First-principles data

* SrCaHfGeO6 [F-43m]: r2SCAN (remark: doubtful) hole conductivity effective mass (directional harmonic mean) 1.184 m_e